Calculated properties

We ran DFT-PBEsol on a neutral Sc-on-Pd antisite defect (ScPd) in Pd2TiSc (space group P4/mmm) (simulation box of 32 atoms) and found that its density of states within about 0.4 eV of the Fermi level is 1.157 states/eV per atom.

When a B-on-N substitution (BN) in Co2CaSi2N (space group I4/mmm) (1 out of 5) is calculated with DFT-PBEsol, the density of states within about 0.4 eV of the Fermi level is 0.445 states/eV per atom.